DFT results

Crystal & Symmetry & Case & Functional & Density of states within about 0.2 eV of the Fermi energy [states/eV per atom] \\
\hline
SnNi2Te2 & P6_3/mmc & 2D slab, N = 2 layers & DFT-LDA & 0.625 \\
Pd3AsSe(001) surface & C2/m & 12.8 Å thick layer & HSE & 0.466 \\